We ran DFT-r2SCAN on TcN (Imm2) and found that its compression modulus is 289 GPa.

When MnAlBO₄ (Pnma) is calculated with r2SCAN+U, the compression modulus is 177 GPa.

We ran DFT-r2SCAN on V₄CNH₂ (P2/c) and found that its compression modulus is 276 GPa.

We ran r2SCAN+rVV10 on K₉Mg₈Sb₇O₃₀ (Cm) and found that its compression modulus is 77 GPa.